DFT results

With r²SCAN, we obtain for an ordered alloy with Fe on 1 of 8 Al sites in AlN (P63mc) (wurtzite structure, neutral Al7FeN8 cell of symmetry P3m1, in shear on (10-10) along [-12-10], other stresses relaxed) a net magnetisation per cell of 16 atoms at 17.5% shear deformation of 5 Bohr magnetons, a net magnetisation per cell of 16 atoms at 21% shear deformation of 5 Bohr magnetons, a net magnetisation per cell of 16 atoms at 22.9% shear deformation of 5 Bohr magnetons, a net magnetisation per cell of 16 atoms at 24.5% shear deformation of 5 Bohr magnetons, a net magnetisation per cell of 16 atoms at 26.2% shear deformation of 5 Bohr magnetons and a net magnetisation per cell of 16 atoms at 28% shear deformation of 5 Bohr magnetons.